Simulation summary

Within transition-state theory on r²SCAN+rVV10, the reaction Si-CH3 + CH3OH → Si-OCH3 + CH4 of one molecule with one Si-CH3 bond in hydrogenated amorphous silicon carbonitride (SiCN:H) with 39% H (modelled as Si36N22C28H54) (at one 1.87 Å bond picked as typical, with the attacked Si bonded to 1 H and 3 C, and the leaving C to 3 H and 1 Si at angles of 105°, 113° and 114° to the bond) (remark: not checked against measurements; the glass is a bond-switching model; no tunnelling or back reaction) is found to have a log10(A/s⁻¹) at 900 °C (ZPE term included in A) of 12.9. Within transition-state theory on r²SCAN+rVV10, the reaction Si-O + HCl → Si-Cl + H-O of one molecule with one Si-O bond in non-crystalline silicon oxycarbide containing 9 atom % C but no H (simulation cell Si42C10O64) (one site picked for a low-lying TS, d(Si–O) = 1.65 Å, ∠Si–O–Si = 92°, attacked Si bound to 3 O + 1 C, leaving O to 2 Si) (remark: not checked against measurements; the glass is a bond-switching model; the highest of 2 saddles; no tunnelling or back reaction) is found to have a log10(A/s⁻¹) at 900 °C (ZPE term included in A) of 12.8.